DFT results

Formula  Case  Theory  Remark  Result
near-interface oxygen vacancy in a-SiO2/a-InGaZnO4  3.3 Å into the amorphous InGaZnO4 from interface 1, at a site bonded to 1 Ga + 1 In + 2 Zn  DFT (r2SCAN)  one site in one model; one charge is only metastable; includes a wider rearrangement of the stack; not converged with the cell's size; a lower structure may be missing; the same calculation in HSE06 missed its lab check  defect level (+2/+1) above EV of a-InGaZnO4 2.77 eV
S-decorated O vacancy near the interface of amorphous Al2O3 on amorphous InGaZnO4  0.6 Å into the amorphous Al2O3 from interface 1  hybrid DFT (HSE06)  one site in one model; includes a wider rearrangement of the stack; this method missed its lab check  defect level (+2/0) above EV of a-InGaZnO4 2.09 eV